Calculated properties

Compound	Symmetry	Case	Method	Remark	Result
HfSi6C7	Imm2, no. 44	-	GW (G₀W₀@r2SCAN)	-	theoretical band-gap energy 1.50 eV
Ru4NdSb12	Im-3, no. 204	neutral Sb antisite on the Ru site, 34-atom cell, μi = μi(pure element)	DFT-HSE06	doubtful: it includes the strain energy of another functional's geometry	energy of formation 5.71 eV
Sc3Zn8Al	R3m	Sn substituting for Al, 1 in 4	DFT-r2SCAN	-	substitution energy 0.35 eV
GaLa4Sb	C2/c, no. 15	-	mBEEF	-	electronic DOS in a window of about ±0.4 eV centered on the Fermi energy 1.039 states/eV per atom
W3VS4Se4	P3m1	neutral Se-on-S antisite (site 3 of 4), 36-atom cell, from the pure elements	MACE-MPA-0 (machine-learned potential)	doubtful: it includes the strain energy of another functional's geometry	energy of formation 0.51 eV
wurtz-stannite CdAg2SiS4	-	-	DFT (LDA)	-	electron effective mass 0.18 m₀
stannite ZnCu2GeS4	I-42m, no. 121	Mo substitutional on Cu, 1 of 10 replaced	DFT-HSE06	doubtful: it includes the strain energy of another functional's geometry	substitution energy 3.33 eV
PdYAs	P31m, no. 157	neutral Pd vacancy, 27-atom cell, μi = μi(pure element)	mBEEF	doubtful: it includes the strain energy of another functional's geometry	energy of formation 1.19 eV
TaNb3C2	Pmn21	(100) surface, 9.2 Å film	DFT-HSE06	doubtful: it includes the strain energy of another functional's geometry	γ_surf 3.51 J/m²
NiI3	P321, no. 150	-	DFT-PBEsol	-	density 6.183 g/cm^3; mean NN distance 2.614 angstrom; unit-cell edge length a 6.668 angstrom; cell parameter along the c axis 9.195 angstrom; mean bond length at the Ni site for 6-fold coordination 2.632 angstrom
ordered ZrSi0.25Ge1.75	Cm, no. 8	-	DFT-PBEsol	-	bulk modulus B0 121 GPa
AuCu3-type Al3U	-	neutral H interstitial defect, in the uranium-rich limit, using a cell of 32 atoms	DFT-PBEsol	-	energy of formation -0.29 eV
LaYAgZn	P4mm	neutral Y vacancy, 32-atom cell, from the pure elements	DFT-r2SCAN	-	energy of formation 2.16 eV
Ba2AgCu	Pmc21	-	r2SCAN+SOC	-	electronic DOS in a window of about ±0.4 eV centered on the Fermi energy 0.681 states/eV per atom
MgCdZn4O6	P3	Ga substituting for Zn (site 1 of 2), 1 in 12	DFT-HSE06	doubtful: it includes the strain energy of another functional's geometry	substitution energy -0.15 eV
cubic GaP	-	Se substitutional on Ga, 1 of 16 replaced	DFT (LDA)	-	total spin magnetic moment of the cell 1 μB; largest single-site spin moment (m_max) 0.422 μB